Simulation summary

CsClO3 in R3m, gap: HSE06 by the Bethe-Salpeter equation (on r2SCAN's bands) -> lowest singlet exciton binding energy from the Bethe–Salpeter equation 2.770 eV, splitting between the lowest singlet and the first non-dark singlet 0.000 meV, ΔEST 1048.6 meV
Na4MgW3O12 in Cc, gap: G0W0 by the Bethe-Salpeter equation (on r2SCAN's bands) -> lowest singlet exciton binding energy from the Bethe–Salpeter equation 2.458 eV, energy separation from S1 to the first bright excitonic state 682 meV, splitting between the lowest singlet and the first non-dark singlet 309 meV, total oscillator strength f_tot of the first bright exciton 0.13 per nm³, lowest bright exciton oscillator strength for optimally polarised light 0.4 per nm³, ΔEST 232.5 meV
Ag2InRhF8 in P-1 by the Bethe-Salpeter equation (on r2SCAN's bands) -> lowest singlet exciton binding energy from the Bethe–Salpeter equation 2.594 eV, energy spacing from the lowest singlet (S1) to the first bright excitonic state 2038 meV, total oscillator strength f_tot of the first bright exciton 0.43 per nm³, lowest bright exciton oscillator strength for optimally polarised light 1.3 per nm³, ΔEST 601.4 meV
SrCd2Br3Cl3 in P31m by the Bethe-Salpeter equation (on r2SCAN's bands) -> lowest singlet exciton binding energy from the Bethe–Salpeter equation 0.601 eV, energy separation from S1 to the first bright excitonic state 0.000 meV, total oscillator strength f_tot of the first bright exciton 1.49 per nm³, lowest bright exciton oscillator strength for optimally polarised light 2.2 per nm³, ΔEST 161.1 meV